Simulation summary

Within optB86b-vdW on r2SCAN geometries, solute Ti atoms in HfN (Fm3̄m, #225) (element-rich limits at μi = μi(pure element) or where a vacancy formation energy reaches zero, other compounds neglected) (remark: the same calculation in r2SCAN missed its lab check) is found to have an equilibrium activation energy of diffusion by Hf vacancies, from its most stable site (Hf-rich) of 5.84 eV and an equilibrium activation energy of diffusion by Hf vacancies, from its most stable site (N-rich) of 4.18 eV.